Calculated properties

gadolinium yttrium oxide (Gd3YO6) in R-3, (14-50) face, terminated by O (out of GdO) over O, Gd (out of GdO) and Gd4Y2O8, from the bulk band edges by HSE -> ionization potential (IP) 6.12 eV
orthorhombic inverse perovskite Ca3GeO in Pnma, (100) face, terminated by Ca over CaGeO, from the bulk band edges by r²SCAN (remark: The ionisation energy lies outside the usual range, so it may be wrong) -> ionization potential (IP) 1.75 eV
cesium lead oxide (Cs4PbO4) in P21/c, (001) face, terminated by 2 Cs over O, from the bulk band edges by r2SCAN+rVV10 -> ionization potential (IP) 3.14 eV
CdHg2SeS2 in Cmc21, (100) face, terminated by HgS over CdSe, from the bulk band edges by r2SCAN+rVV10 -> ionization potential (IP) 5.20 eV
beta-barium metaphosphate, (010) face, terminated by O over P and 2 O, from the bulk band edges by r²SCAN -> ionization potential (IP) 9.01 eV
zinc sulfide (ZnS) in P3m1, (10-10) face, terminated by ZnS (out of Zn3S3) over Zn2S2, from the bulk band edges by r²SCAN -> ionization potential (IP) 6.37 eV; vs expt.: ZnS (phase not stated): ionisation energy 7.5 eV
barium arsenide (BaAs2) in Pc, (001) face, terminated by As over As and BaAs, from the bulk band edges by HSE -> ionization potential (IP) 3.94 eV
half-Heusler HfRhSb in F-43m, (111) surface, ending in Sb over Rh, from the bulk band edges by HSE -> ionization potential (IP) 4.91 eV
theta-alumina, (001) face, terminated by O over Al, from the bulk band edges by r²SCAN -> ionization potential (IP) 8.37 eV
quadruple perovskite Mn4Cu3CaO12 in Im-3, (310) face, terminated by O over CuMn2 (out of Cu2Mn2) and O, from the bulk band edges by HSE -> ionization potential (IP) 6.18 eV
La3Os2O10 in C2/m, (111) surface, ending in half a plane of O over O, O, La, OsO, O and O, from the bulk band edges by r²SCAN -> ionization potential (IP) 5.18 eV
potassium cadmium oxide (K6CdO4) in P63mc, (11-20) face, terminated by K (out of KO) over O (out of KO) and K, from the bulk band edges by r²SCAN -> ionization potential (IP) 2.08 eV
silver phosphide (AgP15) in P-1, (001) face, terminated by P over 2 P, 2 P, P and P, from the bulk band edges by r2SCAN+rVV10 -> ionization potential (IP) 5.28 eV
β-magnesium sulfate, (100) face, terminated by O over S and 3 O, from the bulk band edges by HSE -> ionization potential (IP) 11.35 eV
Ba3Si2As4 in C2/c, (001) surface, ending in Si over As, from the bulk band edges by r2SCAN+rVV10 -> ionization potential (IP) 3.92 eV
SO3 in P21/c, (100) surface, ending in half a plane of O over half a plane of S, half a plane of O, half a plane of S, half a plane of O and 2 O, from the bulk band edges by HSE -> ionization potential (IP) 10.60 eV